First-principles data

Formula  Case  Theory  Minimum Ag-Ag interatomic distance in the cluster [Å]  d<sub>min</sub>(O_surf) [Å]  Cluster net charge from Bader analysis [e]  Total Hirshfeld spin moment of the cluster [Bohr magnetons]  Cluster–substrate binding energy excluding the relaxation of the detached cluster (positive = bound) [eV]
a 2-atom Ag cluster on hydroxylated monoclinic HfO2(-111), with 2.3 terminal OH and 2.3 bridging OH per nm²  lowest flat-lying form  r²SCAN+rVV10  2.53  2.29  0.05  0.0  1.80